Formula & Space group & System & Method & Remark & Result & measured \\
\hline
PtNiMo2 & Pmm2, No. 25 & (1+1) SL & DFT-PBEsol & - & ΔE_f -0.19 eV per atom & - \\
EuFCl & P4/nmm, No. 129 & - & DFT-PBEsol & - & lattice parameter along the a axis 4.010 Å; c lattice constant 6.903 Å; calculated density 6.176 g/cm³; mean nearest-neighbour (NN) spacing 2.646 Å; average distance d_avg from F to the 4 nearest atoms 2.471 Å & a = 4.127 Å (PbFCl type) \\
Cu3Ti & Pmmn & - & PET-OMAD-S (machine-learned potential) & - & ΔE_f -0.11 eV per atom & - \\
ZrHfSc6 & Pm, No. 6 & (1+1) SL & PET-OMAD-S (machine-learned potential) & - & V/N 23.0 Å³ per atom & - \\
SnZn2Co2Ge & Cm, No. 8 & (2+2) SL & DFT-PBEsol & - & ΔE_f -0.10 eV per atom & - \\
NbRuSr2O6 & Fm-3m, No. 225 & - & SCAN & - & magnetic moment 0.00 μB per atom & - \\
GaIrFeHf & F-43m, No. 216 & - & PET-OMat-S (machine-learned potential) & - & V/N 14.8 Å³ per atom & - \\
SnAu3 & Imm2, No. 44 & - & DFT-PBEsol & - & V/N 18.8 Å³ per atom & - \\
InAlRh2 & P-3m1, No. 164 & (3+3) SL & MACE-MPA-0 (machine-learned potential) & - & Hill shear modulus 61.75 GPa; Hill-averaged Young's modulus 164.6 GPa; Poisson's ratio from the Hill-averaged bulk and shear moduli 0.333; speed of sound (longitudinal, polycrystalline) 5.113 km s⁻¹; speed of sound (shear waves, polycrystal) 2.561 km s⁻¹; Θ_D (elastic) 344.3 K & - \\
IrFeRh6 & P-3m1, No. 164 & (2+2) SL & PBEsol+DMFT & - & largest long-lived d-shell local moment in the paramagnetic state 2.708 μB; largest instantaneous d-shell moment m_inst 2.922 μB & - \\
SnCo2Mn4Si & P-4m2, No. 115 & (2+2) SL & DFT-r2SCAN & doubtful & theoretical VBM–CBM gap 0.00 eV & - \\
CoMg2Ba & Cmcm, No. 63 & - & DFT-HSE06 & doubtful: it includes the strain energy of another functional's geometry & ΔE_f 0.06 eV per atom & - \\
Al2TeSSe & Cc, No. 9 & - & DFT-HSE06 & - & lattice parameter along the a axis 10.38 Å; b-axis length 9.833 Å; c lattice constant 7.249 Å; calculated density 3.372 g/cm³; mean nearest-neighbour (NN) spacing 2.371 Å; conventional-cell β 128.8 deg & - \\
TaNbZn4Tl2 & P4/mmm & 2 + 2 superlattice & DFT-r2SCAN & doubtful: the k-mesh, or the interpolation on it, may be too coarse & optical reflectance for 589 nm light 47.98 %; n at 589 nm 4.070; imaginary refractive index (589 nm) 2.364 & - \\
NiCoIr2Sc4 & R-3m, No. 166 & (1+1) SL & DFT-PBEsol & - & ΔE_f -0.74 eV per atom & - \\
Mg2Zn2S2SeTe & Pm & 2 + 2 superlattice & DFT-HSE06 & - & average distance d_avg from Zn to the 4 nearest atoms 2.473 Å; average distance d_avg from Mg to the 4 nearest atoms 2.558 Å & - \\
Hf2SiGeO8 & P2/c, No. 13 & (2+2) SL & DFT-HSE06 & doubtful & directional harmonic mean hole mass ⟨1/m_h*⟩⁻¹ 2.419 m_0 & - \\
Pt4Ta2Zr2SiGe3 & Pm, No. 6 & (1+1) SL & DFT-PBEsol & - & density of states within about 0.4 eV of the Fermi energy 0.475 states/eV per atom & - \\
Ni2Cu2RhTi & Imm2, No. 44 & (1+1) SL & DFT-PBEsol & - & V/N 12.0 Å³ per atom & - \\
AuAg & P4/nmm, No. 129 & (2+2) SL & DFT-PBEsol & - & density of states within about 0.4 eV of the Fermi energy 0.276 states/eV per atom & - \\
CrVMoTaC2 & Pm, No. 6 & (2+2) SL & PET-OMat-S (machine-learned potential) & - & ΔE_f -0.34 eV per atom & - \\
SnGeSe4 & I-4, No. 82 & (1+1) SL & DD-PBE0 & - & theoretical VBM–CBM gap 2.29 eV & - \\
Ga2PdLaGe & Imm2, No. 44 & - & DFT-PBEsol & - & theoretical VBM–CBM gap 0.00 eV & - \\
Bi2InAuCuAg & Pmm2, No. 25 & (1+1) SL & DFT-r2SCAN & - & calculated density 10.47 g/cm³; mean nearest-neighbour (NN) spacing 2.805 Å; lattice parameter along the a axis 4.613 Å; b-axis length 4.636 Å; c lattice constant 6.686 Å; average distance d_avg from Au to the 8 nearest atoms 2.909 Å & - \\
Ag2BiSb & Pma2 & 2 + 2 superlattice & DFT-r2SCAN & - & calculated density 9.468 g/cm³; mean nearest-neighbour (NN) spacing 2.884 Å; lattice parameter along the a axis 5.868 Å; b-axis length 7.679 Å; c lattice constant 8.509 Å; average distance d_avg from Bi to the 12 nearest atoms 3.427 Å & - \\
silicon monophosphide (SiP) & - & sheet, bilayer, 180° twist, P above a hollow site & DFT-r2SCAN & - & ionization potential 5.75 eV & - \\
Al2CuLiSe2S2 & P-4, No. 81 & (2+2) SL & DFT-r2SCAN & - & ΔE_f -1.12 eV per atom & - \\
Sr2Sb2O4BrCl & P-1, No. 2 & (2+2) SL & DFT-r2SCAN & - & ΔE_f -2.28 eV per atom & - \\
VTiN2 & P-3m1, No. 164 & (3+3) SL & DFT-PBEsol & - & ΔE_f -1.57 eV per atom & - \\
MgCaRb2Sb2 & P-4m2, No. 115 & - & PET-OMat-S (machine-learned potential) & - & ΔE_f -0.68 eV per atom & - \\
Pt4CaSrSb4 & P4mm, No. 99 & (1+1) SL & r²SCAN+rVV10 & - & density of states within about 0.4 eV of the Fermi energy 0.451 states/eV per atom & - \\
CaRhO & P42/mmc & - & DFT-PBEsol & - & V/N 15.3 Å³ per atom & - \\